Ga₂AgCuV₄ (space group Pm, #6)
functional: r2SCAN meta-GGA
lattice constant a: 4.159 Å
lattice constant b: 3.125 Å
lattice constant c: 8.611 Å
density: 7.651 g/cm³
mean distance to the nearest neighbour: 2.560 Å
β of the conventional cell: 93.58 °

SnZnAsP (space group I2₁2₁2₁, #24), uniaxial [100] strain of +3.6%, laterally clamped
functional: GW (G₀W₀@r2SCAN)
computed band gap: 0.87 eV